Calculated properties

| Compound | Space group | Case | Theory | Remark | Result | experimental value |
|---|---|---|---|---|---|---|
| CaNiGeSi₂ | I4mm | - | PBEsol | - | calculated band gap 0.00 eV | - |
| Cd₅Sn₃Se₈ | R-3m | +1.5% (0001) biaxial strain | PBEsol | - | softest optical mode frequency at q = 0 (negative if unstable) 39.52 1/cm | - |
| Cd₅MgS₄TeSe | Pm | - | TASK | - | CBM effective mass 0.22 m_0 | - |
| CdCN₂ | I-42d | - | r²SCAN | - | CBM effective mass 0.78 m_0 | - |
| ordered Mg₀.₅Hg₀.₅Se | C2/m | - | r²SCAN | - | calculated minimum vertical band gap 1.722 eV | - |
| ScIrGa₂ | Cmcm | uniaxially strained by +3% along [010], zero transverse strain | r²SCAN | - | softest optical mode frequency at q = 0 (negative if unstable) 65.53 1/cm | - |
| CsNaLiP | R3m | - | HSE06 | - | calculated minimum vertical band gap 0.754 eV | - |
| MgVAsO2F8 | Cm | on the lattice of MgNbVO2F8 | PET-OMat-S+D3(BJ) (machine-learned potential) | without LO-TO splitting | highest Γ-point phonon frequency 1077 1/cm | - |
| CaMgSe₂ | P4/mmm | - | AM05 | - | volume 23.4 A^3/atom | - |
| cubic BaMoO₃ | - | uniaxial strain ε = +1% along [001] | r²SCAN | - | calculated density 7.070 g cm⁻³; mean nearest-neighbor separation 2.184 angstrom; minimum first-shell coordination distance d_min of Ba 2.846 angstrom; distance from Ba to its farthest first-shell neighbor 2.865 angstrom; mean transverse normal strain -0.353 % | unstrained BaMoO3 (perovskite type, Pm-3m): density 7.079 g/cm³ (X-ray cell volume) |
| AuAg2Sn | P3m1 | - | PET-OMat-S (machine-learned potential) | - | E_f 0.03 eV per atom | - |
| CoPt₄Ni | P4/mmm | uniaxial strain ε = +2.25% along [100] | EAM (force field) | without LO-TO splitting | highest Γ-point phonon frequency 235 1/cm | - |